The Li_Al defect in alpha-AlLi5O4 was studied in r²SCAN with HSE06 band edges (remark: further charges may be stable), where its number of unpaired electrons in the 0 charge state equals 2, its number of unpaired electrons in the -1 charge state equals 1 and its number of unpaired electrons in the -2 charge state equals 0.00.
Within r²SCAN with HSE06 band edges, Cr on Ca's site in Sr4CaO5 in I4/m (remark: further charges may be stable) is found to have a number of unpaired electrons in the +4 charge state of 0.00, a number of unpaired electrons in the +3 charge state of 1, a number of unpaired electrons in the +2 charge state of 2, a number of unpaired electrons in the +1 charge state of 3 and a number of unpaired electrons in the 0 charge state of 4.
Within r²SCAN+rVV10 with HSE06 band edges, the Li_i defect in α-MoO3 in #62 (remark: further charges may be stable) is found to have a number of unpaired electrons in the +1 charge state of 0.00 and a number of unpaired electrons in the 0 charge state of 1.
Within r²SCAN with HSE06 band edges, O vacancy in Ruddlesden-Popper Ba2ZrO4 in I4/mmm (site 4e at 0 0 0.16) (remark: further charges may be stable) is found to have a number of unpaired electrons in the +2 charge state of 0.00, a number of unpaired electrons in the +1 charge state of 1 and a number of unpaired electrons in the 0 charge state of 0.00.